initially bare 4H-SiC(11-20), after adsorbing 3.7 I per nm², 1.07 nm² cell / r2SCAN+rVV10 / pre-modification mean Bader charge of surface Si that becomes bonded to 1 added I: 2.76 e / avg. Bader partial charge, surface Si carrying 1 added I, after modification: 2.74 e / mean Si–C back-bond length before modification, for back bonds that stay intact, surface Si bonded to 1 of the added I: 1.796 Å / mean bond distance from surface Si carrying 1 added I to its back-bonded C neighbours, intact bonds, after modification: 1.866 Å
initially bare Au(100), after adsorbing 8.9 S per nm², 1.34 nm² cell / r2SCAN+rVV10 (remark: a rebuilt layer, which a real surface needn't reach) / pre-modification mean Bader charge of surface Au that becomes bonded to 1 added S: 0.01 e / avg. Bader partial charge, surface Au carrying 1 added S, after modification: 0.08 e / pre-modification average Au–Au back-bond distance (bonds that remain unbroken) at surface Au sites that bind 1 added S: 2.896 Å / mean d(Au–Au) of intact back bonds, post-modification, surface Au with 1 added S: 2.932 Å